Calculated properties

Q: What does r2SCAN with HSE06 band edges give for V_In in Mg₂InPN₄ in #31?
A: The transition level above valence band (-2/-3) is 2.32 eV and the transition level below conduction band (-2/-3) is 0.90 eV.

Task: estimate the r2SCAN result for the (001) facet of Ta₄WMn in #123 (outermost layer half a plane of Mn, subsurface Ta).
Answer: tensile surface stress averaged over directions 0.5 N/m

Task: estimate the r2SCAN with HSE06 band edges result for As_Ge in cubic antiperovskite Ca₃GeO in #221.
Answer: transition level above valence band (+1/0) 0.48 eV and transition level below conduction band (+1/0) 0.00 eV

Q: What does r2SCAN give for the (110) facet of U₂PtC₂ in #139 (outermost layer U₂PtC₂, subsurface U₂PtC₂)?
A: The outer atoms move out from slab middle (U) is -0.02 Å, the outer atoms move out from slab middle (Pt) is -0.16 Å and the outer atoms move out from slab middle (C) is -0.06 Å.

Q: What does r2SCAN+U give for the (111) facet of SrV₄O₉ in #85 (outermost layer O (out of VO₂), subsurface O (out of VO₂), VO (out of VO₂), O, VO (out of VO₂) and O)?
A: The filled surface states above valence top is 0.58 eV, the empty surface states below conduction bottom is 0.23 eV and the tensile surface stress averaged over directions is 0.5 N/m.

Q: What does HSE06 give for Mg on Si's site next to a vacancy of Si in 4H-SiC in P63mc (remark: Mg_Si–v_Si(-1) can rearrange into a lower defect; the host may rearrange around Mg_Si–v_Si(-1); Mg_Si–v_Si can rearrange into a lower defect; v_Si can rearrange into a lower defect)?
A: The binding energy (positive if they attract) (Fermi level at mid-gap) is -0.32 eV.

Task: estimate the r2SCAN result for the (110) surface of Hf2AlSi2 in Immm (ending in Al over Si and, on the other side, ending in Si over 2 Hf).
Answer: mean surface energy 1.50 J/m² and mean tensile surface stress averaged over directions 2.0 N/m

Task: estimate the r2SCAN+rVV10 with HSE06 band edges result for As on Al's site in Al4Sb3As in P-43m.
Answer: unpaired electrons (charge +2) 0.00, unpaired electrons (charge +1) 1 and unpaired electrons (charge 0) 0.00

Task: estimate the HSE06 result for Al_Zr in K₂ZrGe₂O₇ in #15.
Answer: transition level above valence band (+1/0) 1.13 eV, transition level below conduction band (+1/0) 4.81 eV, transition level above valence band (0/-1) 1.50 eV and transition level below conduction band (0/-1) 4.44 eV

Task: estimate the r2SCAN+U+rVV10 result for MnMoTeO₆ in #18.
Answer: nearest neighbours (Mo–O) 1.71 Å, nearest neighbours (Te–O) 1.90 Å and nearest neighbours (Mn–O) 2.12 Å

Task: estimate the r2SCAN result for the (001) surface of Mn3Sn2 in Pnma (ending in Sn over 2 Mn).
Answer: work function 4.25 eV

Q: What does r2SCAN with HSE06 band edges give for F on S's site in CuInHfS4 in Imma (site 8h at 0 0.01 0.25) (remark: further charges may be stable)?
A: The transition level above valence band (+1/0) is 1.29 eV and the transition level below conduction band (+1/0) is 0.01 eV.

Task: estimate the r2SCAN result for the (100) facet of L12 ZrAl₃ (outermost layer 2 Al, subsurface ZrAl).
Answer: work function 4.30 eV
In the lab, ZrAl3 (phase not stated) shows a work function of 3.31 eV (1400 K, approximate).

Q: What does r2SCAN+rVV10 give for the (102) facet of Sn₂Te₃ in #62 (outermost layer Sn, subsurface Te)?
A: The surface energy is 0.26 J/m².

Task: estimate the r2SCAN with HSE06 band edges result for Ca₂NF in #227.
Answer: p type limit above valence band 0.83 eV and n type limit below conduction band 1.09 eV

Task: estimate the r2SCAN+U+rVV10 result for Mo₃SCl₇ in #156.
Answer: magnetic moment 0.27 μB per atom